wolframite-type ScTaO4 [P2/c], -0.8% biaxial strain in the (100) plane
functional: vdW-DF-cx
theoretical E_g^dir: 4.156 eV

MoVTe₄, two-dimensional (2D) nanosheet
functional: DFT (PBEsol)
DOS near E_F (about ±0.2 eV): 0.669 states/eV per atom